{"formula": "Nb4CuSi", "sg": "P4/mcc", "case": "Au substituting for Cu, 1 in 4", "xc": "r2SCAN+SOC", "substitution energy E_sub [eV]": -0.18}
{"formula": "Y8SiSe3S4", "sg": "R-3m", "case": "I substituting for Se, 1 in 6", "xc": "PET-MAD-S 1.6 (machine-learned potential)", "substitution energy E_sub [eV]": 2.52}
{"formula": "Ag2Zn2Sn", "sg": "P4/mbm, no. 127", "case": "Li substituting for Zn, 1 out of 12", "xc": "r²SCAN", "substitution energy E_sub [eV]": -0.69}
{"formula": "HfPtSi", "sg": "Pnma, no. 62", "case": "Bi substituting for Si, 1 out of 8", "xc": "HSE06", "remark": "doubtful: it includes the strain energy of another functional's geometry", "substitution energy E_sub [eV]": 3.24}
{"formula": "chalcopyrite ZnGeAs2", "case": "Sn substituting for Ge, 1 out of 8", "xc": "AM05", "remark": "doubtful: it includes the strain energy of another functional's geometry", "substitution energy E_sub [eV]": 0.00}
{"formula": "Ge3Zr2TiO9", "sg": "P3, no. 143", "case": "B substituting for Ge (site 2 of 3), 1 out of 9", "xc": "PET-OMat-S (machine-learned potential)", "substitution energy E_sub [eV]": 0.07}
{"formula": "NaBiHf2O6", "sg": "R3", "case": "P substituting for O (2-fold site), 1 in 18", "xc": "PBEsol", "substitution energy E_sub [eV]": 6.09}
{"formula": "BeCu2Br4", "sg": "I-42m, no. 121", "case": "Te substituting for Br, 1 out of 20", "xc": "r²SCAN", "substitution energy E_sub [eV]": 1.78}
{"formula": "Ti3TaC2", "sg": "R-3m", "case": "B substituting for C (next to 6 Ti), 1 in 8", "xc": "HSE06", "substitution energy E_sub [eV]": 1.11}
{"formula": "fergusonite YNbO4", "sg": "C2/c", "case": "H substituting for O (4-fold site), 1 in 16", "xc": "SevenNet-0 (machine-learned potential)", "substitution energy E_sub [eV]": 4.76}
{"formula": "ordered AlAs0.5Sb0.5", "sg": "R-3m, no. 166", "case": "Bi substituting for Sb, 1 out of 13", "xc": "r²SCAN", "substitution energy E_sub [eV]": 0.34}
{"formula": "BaAu3Ge", "sg": "C2/m", "case": "Ni substituting for Au (4-fold site), 1 in 18", "xc": "HSE06", "substitution energy E_sub [eV]": 0.50}
{"formula": "α-AgGaO2", "sg": "R-3m, no. 166", "case": "Hf substituting for Ga, 1 out of 7", "xc": "LDA", "remark": "doubtful: it includes the strain energy of another functional's geometry", "substitution energy E_sub [eV]": -2.96}
{"formula": "Sc4As3Te", "sg": "Cmmm", "case": "Lu substituting for Sc (next to 5 As and 1 Te), 1 in 16", "xc": "r2SCAN+SOC", "remark": "doubtful: it includes the strain energy of another functional's geometry", "substitution energy E_sub [eV]": -0.15}
{"formula": "YFe2GeP", "sg": "I4mm", "case": "S substituting for P, 1 in 5", "xc": "PBEsol", "substitution energy E_sub [eV]": 0.30}
{"formula": "CdIn2O4", "sg": "I41/amd, no. 141", "case": "Ta substituting for In, 1 out of 8", "xc": "MACE-MPA-0 (machine-learned potential)", "substitution energy E_sub [eV]": -2.73}
{"formula": "Fe13Ge3", "sg": "Pm-3m, no. 221", "case": "Ir substituting for Fe (site 2 of 4), 1 out of 26", "xc": "MACE-MPA-0 (machine-learned potential)", "substitution energy E_sub [eV]": 0.26}
{"formula": "InAl2BP4", "sg": "R3m, no. 160", "case": "Sn substituting for Al (site 1 of 2), 1 out of 8", "xc": "PET-OMat-S (machine-learned potential)", "substitution energy E_sub [eV]": 1.61}
{"formula": "Li2MgGeTe4", "sg": "I-4, no. 82", "case": "I substituting for Te, 1 out of 16", "xc": "PBEsol", "remark": "doubtful", "substitution energy E_sub [eV]": -0.30}
{"formula": "LaYIrZn", "sg": "F-43m, no. 216", "case": "Gd substituting for La, 1 out of 8", "xc": "PBEsol", "substitution energy E_sub [eV]": -0.39}
{"formula": "Pd5AgSi", "sg": "P4/mmm, no. 123", "case": "Au substituting for Pd (12-fold site), 1 out of 20", "xc": "r²SCAN", "substitution energy E_sub [eV]": -0.17}
{"formula": "SeO2", "sg": "Pmc21, no. 26", "case": "Al substituting for Se (site 2 of 2), 1 out of 8", "xc": "PBEsol+D3", "remark": "doubtful: it includes the strain energy of another functional's geometry", "substitution energy E_sub [eV]": -3.69}
{"formula": "ordered PtS0.25Se1.75", "sg": "P3m1, no. 156", "case": "Rh substituting for Pt (site 4 of 4), 1 out of 12", "xc": "OFR2", "remark": "doubtful: it includes the strain energy of another functional's geometry", "substitution energy E_sub [eV]": -0.25}
{"formula": "1T-PtSe2", "sg": "P-3m1, no. 164", "case": "Ga substituting for Pt, 1 out of 9", "xc": "rev-vdW-DF2", "substitution energy E_sub [eV]": -0.05}
{"formula": "β-MgMoO4", "case": "Ni substituting for Mo (site 2 of 2), 1 out of 4", "xc": "r2SCAN+rVV10", "remark": "doubtful: it includes the strain energy of another functional's geometry", "substitution energy E_sub [eV]": 9.88}
{"formula": "Cd3SeTe2", "sg": "Cc, no. 9", "case": "As substituting for Se, 1 out of 6", "xc": "LDA", "remark": "doubtful: it includes the strain energy of another functional's geometry", "substitution energy E_sub [eV]": 1.73}
{"formula": "Mn2CoB2", "sg": "Cmmm, no. 65", "case": "Pd substituting for Co, 1 out of 6", "xc": "HSE06", "substitution energy E_sub [eV]": -0.32}
{"formula": "MnFeRh4Al2", "sg": "P4/mmm", "case": "Zn substituting for Rh, 1 in 16", "xc": "PET-OMat-S (machine-learned potential)", "substitution energy E_sub [eV]": 1.14}
{"formula": "PdPtNi2Ge2", "sg": "P4mm, no. 99", "case": "Ga substituting for Ge (next to 4 Ni, 1 Pd and 4 Pt), 1 out of 8", "xc": "r²SCAN", "substitution energy E_sub [eV]": -0.40}
{"formula": "CeNi2Al3", "sg": "P6/mmm", "case": "Lu substituting for Ce, 1 in 6", "xc": "HSE06", "remark": "doubtful: it includes the strain energy of another functional's geometry", "substitution energy E_sub [eV]": 0.09}
{"formula": "Ba5Nb4O15", "sg": "P-3m1, no. 164", "case": "Ag substituting for Nb (6-fold site), 1 out of 4", "xc": "PBEsol", "substitution energy E_sub [eV]": 11.83}
{"formula": "LaAs5", "sg": "P21/m", "case": "Pb substituting for As (5-fold site), 1 in 30", "xc": "PET-MAD-S 1.6 (machine-learned potential)", "substitution energy E_sub [eV]": 0.50}